compound; space group; case; method; remark; result
CdIn2GeP4; I-4; (100) surface; the study of adsorption in HSE06 (starting from r²SCAN+rVV10's structures); -; H adsorption energy (HSE06) -0.57 eV
Ac₃MgIr; R3m; -; r²SCAN+rVV10; -; magnetization M 0.00 μB/atom
Mg₆Ni₁₃Rh₃Si₇; R3m; neutral point defect V_Rh, under rhodium-rich conditions; r²SCAN; -; energy of formation 1.54 eV
Nd₂MgAg₂; P4/mbm; -; r²SCAN; 4f moments left out; magnetization M 0.00 μB/atom